NaCl·2H2O (space group P21/c) by r²SCAN+rVV10 shifted to the HSE06 gap → long-wavelength refractive index 1.50, optical dielectric constant 2.26, refractive index n (λ = 589 nm) 1.52, Δn (long-wavelength limit) 0.007, refractive-index anisotropy at 589 nm 0.008, constringence 58